Calculated properties

AlZnPS [R3m, no. 160]; r2SCAN meta-GGA; Bader volume averaged over Zn sites 13.8 Å3; Bader volume averaged over Al sites 5.9 Å3; Bader volume averaged over P sites 32.9 Å3; Bader volume averaged over S sites 27.5 Å3
(ClO2)GeF5 [C2221]; HSE06 hybrid DFT; calculated direct band gap 3.98 eV; calculated band gap including spin-orbit coupling 3.93 eV